First-principles data

* AlN, scandium-vacancy pair (Sc_Al–V_Al), charge -1, spin 1, about Cs symmetry, nucleus: N with 2 Al at 1.79 Å and 1 Sc at 1.96 Å, 3.29 Å from the atom with the most spin: DD-PBE0 on HSE06 geometries ¹⁴N isotropic hyperfine coupling constant 5.42 MHz, axial part b of the ¹⁴N hyperfine interaction (A∥ = a_iso + 2b) 2.97 MHz, CQ(¹⁴N) -1.51 MHz, Voronoi atomic spin population ρ 0.127 electrons
* *SiFI → *SiI + *F on the Si/Ti-terminated Ti5Si3(0001) facet: r2SCAN+rVV10//rev-vdW-DF2 (remark: the same calculation in rev-vdW-DF2 missed its lab check; run without spin, with rev-vdW-DF2's change with spin added; the program warned about an electronic state; the barrier may be too low, as DFT didn't follow the whole path) energy barrier for the surface reaction from the adsorbed initial state 0.37 eV